## β-Si3N4(0001) with 6.0 NH2 and 6.0 NH per nm², N atom (in CH5GaN; bonded to 2 H and Ga; accepting 2 H bonds from N, donating an H bond to N) of the adsorbed product of the step N-GaMe2* + NH3 → N-GaMe(NH2)* + CH4 (earlier: GaMe3 binds at N-H and loses Me as CH4), coverage 0.67 per nm²
r²SCAN+rVV10 results
remark: the product may have lower forms
shortest N–H bond length: 1.01 Å
longest N-H bond distance: 1.02 Å
bond length d(N-Ga): 1.88 Å
minimum H···A hydrogen-bond distance with this atom as acceptor A and N as donor: 1.99 Å
hydrogen-bond distance from the donated H to the N acceptor: 1.95 Å
height relative to the topmost heavy atom of the surface before adsorption: 0.8 Å

## (3NH2 + NH3)/AlN(0001) with one adsorbate on each top-layer Al, surface N atom (bonded to 3 H and Al; donating 2 H bonds to N, donating an H bond to O; 0.1 Å below the adsorbate-free surface's top heavy atom) beside reacted acetic acid (split into C2H3O2 (with no bond to the surface) and H (on N)), coverage 1.00 per nm²
r²SCAN+rVV10 results
remark: the slab has an unscreened polarization field; other products may be lower
shortest N–H bond length: 1.02 Å
longest N-H bond distance: 1.05 Å
bond length d(N-Al): 1.91 Å
min. donated HB length (H···N): 1.79 Å
hydrogen-bond distance from the donated H to the O acceptor: 1.69 Å